harmonic transition-state theory on optB88-vdW//rev-vdW-DF2 predicts that the reaction Rh(MeCp)(chd)* + O* → Rh(cyclo[C(CH2)CHCHCHCH])(chd)* + OH* on Rh(211) (chd: 1,3-cyclohexadiene) (remark: the same calculation in rev-vdW-DF2 missed its lab check on barriers; a bond is so stretched that an adsorbate may be little more than its pieces) has a log10 of the backward rate constant in s⁻¹ (300 °C, per site at unit coverages) of -9.6.
harmonic transition-state theory on RPBE//rev-vdW-DF2 predicts that the elementary step Al(CH3CH(CH2)CH3)2(Me-amd)* → Al(CH3CH(CH2)CH3)(Me-amd)* + CH3CH(CH2)CH3* over RhAl(110) with mixed Al/Rh termination (Me-amd: N,N'-dimethylacetamidinate) has a log10 of the backward rate constant in s⁻¹ (300 °C, per site at unit coverages) of 0.7 and a log10 of the reaction probability per collision from the gas (300 °C) of -17.0.
harmonic transition-state theory on rev-vdW-DF2 predicts that the reaction TiCpCl3* + AlCl2* → TiCpCl2* + AlCl3* on Al-terminated γ-TiAl(110) (remark: this method missed its lab check on barriers; the program warned about an electronic state; the saddle is only one stage's, and another may be higher; DFT didn't follow the whole path) has a log10 of the backward rate constant in s⁻¹ (300 °C, per site at unit coverages) of 3.6.
harmonic transition-state theory on rev-vdW-DF2 gives the decomposition of adsorbed Nb(N(CH3)2) to an adsorbed Nb atom and adsorbed N(CH3)2 on the Si-terminated (10-12) surface of NbSi2 (remark: this method missed its lab check on barriers; the surface itself rearranges) a log10 of the backward rate constant in s⁻¹ (300 °C, per site at unit coverages) of 6.0.